Task: estimate the DD-RSH-CAM result for the point defect Sn_Te in Bi1 Sb1 Te3 (P2/m, #10) (ordered-alloy host, defect on the 2n Wyckoff position with 1 Sb and 2 Bi neighbours (mean distance 3.04 Å)).
Answer: d_min(Sn–Te), q = +2 2.94 angstrom, Sn off-site displacement, q = +2 0.93 angstrom, d_min(Sn–Sb), q = 0 3.00 angstrom, Sn off-site displacement, q = 0 0.42 angstrom, d_min(Sn–Sb), q = -2 3.02 angstrom and Sn off-site displacement, q = -2 0.46 angstrom